DFT results

Calculations on neutral antisite tellurium on the selenium sublattice (site 4 of 4) in In$_{2}$TeSe (P1) (calculated in a cell of 32 atoms) with PBE0@PBE yield a calculated widest gap near the Fermi level of 1.485 eV and a calculated gap between filled and empty levels of 1.485 eV.
Calculations on the (10-10) surface of CoAu3Cu2Sn6 (P-3m1) (10.8 Å film) with DFT (PBEsol) yield a mean distance to the nearest neighbour of 2.611 Å, a distance between the film's outermost nuclei of 9.701 Å and a shortest distance between two atoms of 2.413 Å.
Calculations on the neutral fluorine interstitial in CuAu-ordered Ga$_{2}$AsSb (calculated in a cell of 32 atoms) with DFT (PBE) yield a calculated gap between filled and empty levels of 0.000 eV.
Calculations on the (100) surface of TiMo (Cmmm) (10.9 Å film) with SCAN yield a work function of 3.72 eV.
Calculations on Y$_{2}$Sc$_{3}$InAl$_{2}$N$_{8}$ (Pm) with DFT (r2SCAN) (remark: doubtful: it includes the strain energy of another functional's geometry) yield a formation energy of -1.55 eV per atom.
With DFT (PBEsol), we obtain for the (010) surface plane of FePdNi (Imm2) (7.0 Å thick) a net magnetic moment of 1.34 μB per atom.
Calculations on In5GaP5Sb (P3m1) with rSCAN yield a formation energy of -0.32 eV per atom.
Calculations on the (111) surface of vacancy-ordered double perovskite Rb2TeCl6 (Fm-3m) (6.1 Å film) with DFT (r2SCAN) yield an ionization potential of 6.40 eV.
Calculations on the (010) surface plane of YScN$_{2}$ (C2/m) (6.6 Å thick) with DFT (PBEsol) yield an ionization potential of 3.06 eV.
With DFT (r2SCAN), we obtain for Zn$_{7}$S$_{4}$Se$_{2}$Te (R3m) a lattice constant a of 3.941 Å and a lattice constant c of 67.67 Å.
Calculations on Ge substituting for Ga in PtGa2 (I4/mmm) (under -0.8% of biaxial strain in the (001) plane, 1 in 16) with DFT (PBE) yield a substitution energy of 0.38 eV.
Calculations on MoSiC2 (P63mc) with MACE-MPA-0 (machine-learned potential) yield a shear modulus (Hill average) of 88.81 GPa, a Young's modulus (Hill average) of 226.3 GPa, an elastic constant C11 of 296.8 GPa, an elastic constant C12 of 78.33 GPa, an elastic constant C13 of 113.6 GPa and an elastic constant C33 of 303.2 GPa.
With DFT (LDA), we obtain for a neutral Br interstitial in BeBr2 (P3121) (27-atom cell, Be-rich) (remark: doubtful: it includes the strain energy of another functional's geometry) a formation energy of 2.33 eV.
With PBE+D3(BJ), we obtain for a neutral selenium vacancy (site 2 of 3) in W$_{4}$S$_{5}$Se$_{3}$ (P3m1) (36-atom supercell, elemental reference states) a formation energy of 2.83 eV.
With DFT (PBE), we obtain for Nowotny–Juza lithium zinc phosphide a mean electronic relative permittivity of 9.985, a long-wavelength refractive index (mean over directions) of 3.160 and a birefringence (extraordinary less ordinary index) of 0.000.
Calculations on AgGaTe$_{2}$ (silver gallium telluride) (I-42d) with DFT (PBEsol) yield a calculated widest gap near the Fermi level of 0.276 eV and a calculated gap between filled and empty levels of 0.276 eV. When it is measured, the band gap is 1.32 eV (chalcopyrite, 300 K).
With SevenNet-0 (machine-learned potential), we obtain for Y3InP2N2 (P4/mmm) (remark: doubtful: the cell and its end members may not have kept one structure) an energy of mixing from Y3InN4 and Y3InP4 in the Pm-3m structure of 291.6 meV/atom.
Calculations on the (100) surface plane of TaNbN$_{2}$ (Imm2) (5.9 Å thick) with DFT (PBEsol) yield a work function of 4.24 eV.
With DFT (LDA), we obtain for the (11-20) surface of In2GaAs3 (P3m1) (8.4 Å film) (remark: doubtful: it includes the strain energy of another functional's geometry) a surface energy of 0.63 J/m².
Calculations on SnSi$_{5}$C$_{2}$ (Cm) with DFT (PBE) yield a shortest distance between two atoms of 1.907 Å.
With DFT (PBEsol), we obtain for a tin-for-niobium substitution in NbMo$_{2}$ (P-3m1) (+2.4% (0001) biaxial strain ({111} of the parent cubic lattice), 16.7% Sn-doped) a lattice constant a of 4.575 Å, a lattice constant c of 2.719 Å, a mean distance from the doped site to its 8 nearest neighbours of 2.835 Å and a change in volume per atom of 0.753 %.
With PET-OMAD-S+D3(BJ) (machine-learned potential), we obtain for a 2D slab of WS$_{2}$ (tungsten disulfide) (P6$_{3}$/mmc) (thickness of 4 layers) a cleavage energy of 0.96 J/m².
With DFT (PBE), we obtain for a neutral tin vacancy (site 3 of 3) in HfSn$_{3}$O$_{8}$ (Pmmm) (calculated in a cell of 24 atoms) a net spin moment of the cell of 3.977 μB and a largest spin moment on one atom of 0.510 μB.
With DFT (PBEsol), we obtain for Ba$_{2}$SrSi$_{6}$ (P-1) a density of states within about 0.4 eV of the Fermi level of 0.316 states/eV per atom.
Calculations on the (10-10) surface plane of hcp titanium (10.1 Å thick) with DFT (PBEsol) yield a density of states within about 0.2 eV of the Fermi level of 1.605 states/eV per atom.
Calculations on cubic niobium carbide with DFT (PBE) yield a formation energy of -0.62 eV per atom. When it is measured, the formation enthalpy is -33.6 kcal/mol (NaCl type, 298 K).
Calculations on the (100) surface plane of tetragonal hafnium oxide (3.6 Å thick) with PBE+rVV10L (remark: doubtful: it includes the strain energy of another functional's geometry) yield a surface energy of 1.10 J/m².
With DFT (PBEsol), we obtain for a (11-20) film of LiPd (about 10 Å thick) a lattice constant a of 4.143 Å, a lattice constant b of 4.748 Å, a mean distance to the nearest neighbour of 2.575 Å and a height between the outermost atoms of 8.852 Å.
With PET-OMat-S (machine-learned potential), we obtain for a neutral tellurium vacancy in Cd$_{2}$SeTe (R3m) (-1.2% biaxial strain in the (0001) plane (cubic {111}), 28-atom supercell, referenced to the pure elements) a formation energy of 1.82 eV.
Calculations on the (11-20) surface plane of millerite (nickel(II) sulfide) (4.7 Å thick) with DFT (PBEsol) yield a mean distance to the nearest neighbour of 2.187 Å, a distance between the film's outermost nuclei of 3.316 Å and a shortest distance between two atoms of 2.184 Å.
Calculations on the (0001) surface plane of Cu$_{2}$ZrP$_{2}$ (P-3m1) (12.2 Å thick) with RPBE yield a work function of 4.39 eV.
With MACE-MPA-0 (machine-learned potential), we obtain for the (100) surface of Sr2HfSnO6 (I4/m) (11.5 Å film) a surface energy of 1.17 J/m².